Q: What does LDA give for Kr in Fm$\bar{3}$m, no. 225 (at 8 gigapascals)?
A: The volume is 26 Å³/atom.

Q: What does PET-OMat-S (machine-learned potential) give for ZrTiVN3 in P3m1 (+0.8% biaxial strain in the (0001) plane)?
A: The volume is 10 Å³/atom.